DFT results

[HSE06] Li5Zn2N3 [R3m]: calculated Eg = 1.63 eV
[r2SCAN] antiperovskite Ca3SnO [Pm-3m], (100) surface: WF = 1.80 eV
[HSE06] orthorhombic TiInCuS3 [Cmcm, orthorhombic]: calculated minimum direct band gap = 0.16 eV, calculated fundamental gap including spin–orbit effects = 0.16 eV
[r2SCAN] triclinic Sc4La4PS10Cl [P1, triclinic]: G-modulus = 35 GPa, Young's modulus of elasticity = 91 GPa
[r2SCAN] tetragonal PdRuLa2Ge2 [P-4m2, tetragonal]: highest magnetic moment on any atom = 0.06 μ_B, saturation magnetization = 0.03 T, magnitude of the spin polarization at the Fermi level = 29 %, energy gain of the FM state over the most stable alternative spin configuration = 10.5 meV per magnetic atom
[r2SCAN] trigonal ordered Hf0.5Ti0.5WC2 [P-3m1, trigonal], (01-12) surface: surface energy per unit area = 2.75 J/m²
[HSE06] orthorhombic Sn2AlBiO8 [Immm, orthorhombic]: calculated minimum direct band gap = 1.65 eV
[HSEsol] K3SiH3S2 [I4cm]: calculated minimum direct band gap = 4.34 eV, calculated density = 1.77 g/cc, energy above the lowest-energy combination of other phases = 58 meV/atom
[r2SCAN] HfTa2Nb2W12Os2 [R-3m]: calculated density = 17.77 g/cc, energy above the lowest-energy combination of other phases = 18 meV/atom, cohesive energy Ec = 7.91 eV atom⁻¹, N(EF) = 0.31 per eV per atom
[r2SCAN] monoclinic WSnO4 [P2_1/c, monoclinic]: magnetization M = 0.00 μB/atom
[r2SCAN] hexagonal GaNi3TbB [P6/mmm, hexagonal] (remark: 4f moments left out): magnetization M = 0.00 μB/atom
[r2SCAN] LiGdMg6Ga8Al8O32 [P1]: heat of formation = -2.81 eV atom⁻¹
[r2SCAN] BaSrMg4N4 [P-3m1]: volume = 15.0 A^3/atom
[r2SCAN] MgSc2O4 [Fd-3m], (100) surface: ionization energy (IE) calculated with a semilocal XC functional = 6.08 eV, E_vac − E_CBM (semilocal DFT) = 1.62 eV
[r2SCAN] cubic GaPtLi2 [F-43m, cubic]: calculated Eg = 0.00 eV
[r²SCAN+rVV10] hexagonal La3NaTe4 [P6_3/mmc, hexagonal]: calculated density = 5.74 g/cc, energy above the lowest-energy combination of other phases = 26 meV/atom, cohesive energy Ec = 4.70 eV atom⁻¹, N(EF) = 0.45 per eV per atom